DFT results

cubic InP (F-43m, No. 216), relaxed (111)[11-2] shear, constant hydrostatic P = 8 GPa, stress and strain measured from the pressurized state by r2SCAN => lowest phonon frequency (over a small supercell's wavevectors without the translations, negative if imaginary, at 24.5% shear strain) 1.28 THz